dimanganese antimonide (Mn2Sb) (P4/nmm, no. 129), (100) facet, d_slab = 3.9 Å by DFT-PBEsol (remark: not the ground state) -> net spin moment 2.3 Bohr magnetons per atom
(11-20)-oriented ordered Ga0.5Al0.5As surface (R3m, no. 160), d_slab = 4.0 Å by DFT (r2SCAN) -> ionization potential 5.7 eV